crystal  space group  case  functional  remark  result
alpha-Al<sub>2</sub>O<sub>3</sub>  R-3c, No. 167  Al vacancy, 1E20 defects/cc, defect charge -3, free-carrier scattering off  r2SCAN + T-matrix and Boltzmann transport  this method missed its lab check on dopants that give free carriers; the defect's scattering is probably a little low; the change in the bonds probably reaches beyond the atoms calculated; a lower structure may have been missed; this charge state may not be the stable one  mean phonon-defect scattering rate (2 THz) 1.2 ns⁻¹; mean phonon-defect scattering rate (3 THz) 5.8 ns⁻¹; mean phonon-defect scattering rate (4 THz) 20 ns⁻¹; mean phonon-defect scattering rate (6 THz) 160 ns⁻¹; mean phonon-defect scattering rate (8 THz) 190 ns⁻¹; mean phonon-defect scattering rate (12 THz) 220 ns⁻¹
zincblende BP  -  antimony-on-boron substitution, net charge +1, 1 unpaired e⁻, 1E20 defects/cc, free-carrier scattering omitted  r2SCAN + T-matrix and Boltzmann transport  this method missed its lab check on dopants that give free carriers; leaves out scattering by the defect's spin or reorientation  mean phonon-defect scattering rate (1.5 THz) 1.0 ns⁻¹; mean phonon-defect scattering rate (2 THz) 6.5 ns⁻¹; mean phonon-defect scattering rate (3 THz) 900 ns⁻¹; mean phonon-defect scattering rate (4 THz) 51 ns⁻¹; mean phonon-defect scattering rate (6 THz) 64 ns⁻¹; mean phonon-defect scattering rate (8 THz) 110 ns⁻¹